{"formula": "ordered Hg0.4Zn0.6Te(100) slab", "sg": "#119", "case": "t_film = 6.6 Å", "xc": "r2SCAN", "electron affinity [eV]": 3.82}
{"formula": "potassium iron silver fluoride (KFeAgF6)", "sg": "#5", "xc": "PBEsol", "remark": "doubtful", "hole mass (harmonic mean over directions) [m_e]": 6.428}
{"formula": "CaBiSbO6", "sg": "#149", "xc": "HSE06", "computed band gap [eV]": 3.37}
{"formula": "SrScCuSSe2", "sg": "Cmcm", "xc": "MS-B86bl", "remark": "doubtful: it includes the strain energy of another functional's geometry", "formation energy [eV per atom]": -1.52}
{"formula": "intermetallic Ti4Ga5Sn(110) slab", "sg": "#83", "case": "t_film = 4.5 Å", "xc": "r2SCAN", "mean distance to the nearest neighbour [Å]": 2.642, "distance between the film's outermost nuclei [Å]": 3.315, "shortest distance between two atoms [Å]": 2.590}
{"formula": "intermetallic Pt8Sn(001) slab", "sg": "#139", "case": "t_film = 5.9 Å", "xc": "r2SCAN+SOC", "density of states within about 0.2 eV of the Fermi level [states/eV per atom]": 1.070}
{"formula": "intermetallic Pt3Cu", "sg": "#123", "xc": "r2SCAN+SOC", "density of states within about 0.2 eV of the Fermi level [states/eV per atom]": 1.220, "mean Fermi velocity [10⁵ m/s]": 3.273}
{"formula": "intermetallic Ru3Co", "sg": "#194", "xc": "MS0", "density of states within about 0.2 eV of the Fermi level [states/eV per atom]": 0.870}
{"formula": "magnesium beryllium phosphide (MgBe2P2)", "sg": "#164", "case": "Va_Be^× center, calculated in a cell of 45 atoms", "xc": "SCAN", "computed widest gap near the Fermi level [eV]": 1.006, "computed gap between filled and empty levels [eV]": 0.000}
{"formula": "hafnium chromium nitride (Hf2CrN3)", "sg": "#71", "xc": "PBEsol+SOC", "density of states within about 0.2 eV of the Fermi level [states/eV per atom]": 0.295, "largest spin moment on one atom [μB]": 2.423, "largest orbital moment on one atom, in size [μB]": 0.024}
{"formula": "CsK2OsO4", "sg": "I-4m2", "case": "(100) surface, 12.8 Å film", "xc": "PBEsol", "magnetic moment [μB per atom]": 0.12}
{"formula": "GdNbO4", "sg": "I41/amd", "xc": "N12-SX", "magnetic moment [μB per atom]": 1.17}
{"formula": "Mo2RuNiSi2", "sg": "R3m", "case": "neutral Ru vacancy, 24-atom cell", "xc": "HSE06", "density of states within about 0.4 eV of the Fermi level [states/eV per atom]": 0.379, "spin polarisation near the Fermi level [%]": 62.38, "net spin moment of the cell [μB]": 3.99, "largest spin moment on one atom [μB]": 0.747}
{"formula": "intermetallic Sc2RhPd(110) slab", "sg": "#123", "case": "t_film = 11.3 Å", "xc": "v2-sregTM", "computed band gap [eV]": 0.00}
{"formula": "sodium lead lithium sulfide (Na15PbLi16S16)", "sg": "#107", "xc": "HSE06", "lattice constant a [Å]": 11.34, "lattice constant c [Å]": 13.27}
{"formula": "2H-Ag", "case": "Li_Ag center, 1 out of 36", "xc": "HSE06", "substitution energy [eV]": -0.52}
{"formula": "cesium rhodium selenide (CsRhSe2)", "sg": "#164", "case": "Va_Cs^× center, 36 atoms per supercell, pure elements as reference", "xc": "LDA", "remark": "doubtful: it includes the strain energy of another functional's geometry", "formation energy [eV]": 1.54}
{"formula": "palladium silver oxide (Pd4AgO8)", "sg": "#12", "case": "(110)-oriented surface, t_film = 15.6 Å", "xc": "r2SCAN", "surface energy [J/m²]": 0.98}
{"formula": "ZnAl4As4Se(11-20) slab", "sg": "#160", "case": "t_film = 6.0 Å", "xc": "PBEsol", "computed band gap [eV]": 0.35}
{"formula": "zirconium silver silicide (ZrAg2Si2)", "sg": "#69", "xc": "PBEsol", "remark": "doubtful: it relaxed to a cell whose proportions differ from the given one's by over 8%", "density of states within about 0.4 eV of the Fermi level [states/eV per atom]": 0.312}
{"formula": "titanium nickel tin antimonide (Ti10NiSnSb4)", "sg": "#5", "case": "Ni_Ti^× center (15-fold site), 32 atoms per supercell, pure elements as reference", "xc": "PBEsol", "formation energy [eV]": 1.03}
{"formula": "Sr2GeNAs(010) slab", "sg": "#11", "case": "t_film = 7.9 Å", "xc": "HSE06", "computed smallest direct gap [eV]": 1.062}
{"formula": "vanadium aluminum nitride (V2AlN)", "sg": "#194", "case": "(11-20)-oriented surface, t_film = 5.7 Å", "xc": "r2SCAN+D3(BJ)", "density of states within about 0.2 eV of the Fermi level [states/eV per atom]": 0.847}
{"formula": "titanium manganese telluride (Ti2MnTe6)", "case": "Va_Ti^× center in a sheet, calculated in a cell of 27 atoms", "xc": "PBEsol", "density of states within about 0.4 eV of the Fermi level [states/eV per atom]": 0.567, "spin polarisation near the Fermi level [%]": -10.80, "net spin moment of the cell [μB]": 7.109, "largest spin moment on one atom [μB]": 2.776}
{"formula": "HfMoCN", "sg": "#157", "xc": "HSE06", "bulk modulus [GPa]": 266}
{"formula": "intermetallic MnPt4Zn3", "sg": "#47", "xc": "HSE06", "bulk modulus [GPa]": 179}
{"formula": "yttrium silver sulfide (YAgS2)", "sg": "#5", "xc": "TASK", "hole mass (harmonic mean over directions) [m_e]": 0.663}
{"formula": "hafnium titanium vanadium selenide (HfTi2VSe8)", "sg": "#10", "case": "2D sheet, 2 monolayers", "xc": "HSE06+D3(BJ)", "remark": "doubtful: this k-mesh is coarse for a metal", "work function [eV]": 6.01}
{"formula": "intermetallic SrCa2Mg2Ga2(11-20) slab", "sg": "#166", "case": "t_film = 7.3 Å", "xc": "r2SCAN+SOC", "remark": "doubtful: it includes the strain energy of another functional's geometry", "surface energy [J/m²]": 0.77}
{"formula": "intermetallic TaW(110) slab", "sg": "#227", "case": "t_film = 4.5 Å", "xc": "PBEsol", "work function [eV]": 4.65}
{"formula": "NaBaSrO6At", "sg": "#216", "xc": "PBEsol", "remark": "doubtful: the cell and its end members may not have kept one structure", "energy of mixing from NaBa2O6At and NaSr2O6At in the Fm-3m structure [meV/atom]": 3.666}
{"formula": "scandium niobium silicide (ScNb2Si2)", "sg": "#127", "case": "(100)-oriented surface, t_film = 6.9 Å", "xc": "r2SCAN+D3(BJ)-ATM", "work function [eV]": 3.88}